Simulation summary

We ran PBEsol on r2SCAN geometries on an O vacancy (1.2 Å outside the electrode's outer plane; nearest its centre are Mo at 1.8 Å, Mo at 2.0 Å and Al at 2.2 Å) in a stack of amorphous Al$_2$O$_3$ layer between (110)-oriented molybdenum electrodes with an additional 6.2 oxygen atoms per square nanometre (remark: atoms' shifts narrowly missed their lab check; one small model of the interface; the stack has a lower, rebuilt form) and found that its defect-induced ΔE$_B$(Mo 3d) (initial state, one atom 3.4 Å from the defect center, lower of 2 distinct values there) is 0.00 eV, its defect-induced Mo 3d core-level binding energy shift (initial-state approximation, single atom at 3.4 Å from the defect centre, higher-valued of 2 groups there) is 0.08 eV, its initial-state contribution to the defect-induced Mo 3d binding-energy shift of an atom 3.6 Å from the defect's center is -0.02 eV and its defect-induced initial-state O 1s binding-energy shift averaged over 2 atoms 3.7 Å from the defect center is -0.07 eV.